DFT results

crystal; symmetry; system; theory; remark; result
W5RuIr4; #123; -; DFT (PBEsol); -; "elastic stiffness c33 597.4 GPa; elastic stiffness c44 236.6 GPa; ν_VRH 0.266; longitudinal acoustic velocity (polycrystalline average) 5.545 km/s; polycrystalline transverse sound velocity 3.131 km/s; Debye temperature ΘD from the average sound velocity 423.4 K"
Y3SeS2; #164; neutral native S interstitial (S_i), 24-site supercell, all Δμ = 0 relative to the elemental phases; DFT (PBEsol); -; formation energy E_f 1.51 eV
BaNiSi; #129; -; hybrid DFT (HSE06); doubtful: it includes the strain energy of another functional's geometry; E_f -0.49 eV per atom
α-quartz germanium(IV) oxide; #152; Li-for-Ge substitution (Li_Ge), 1 out of 9; hybrid DFT (HSE06); -; "unit-cell parameter a 5.138 Å; lattice parameter c 5.602 Å; average nearest-neighbor distance at the 4-coordinate dopant site 1.884 Å; atomic volume change ΔΩ/Ω0 4.094 %"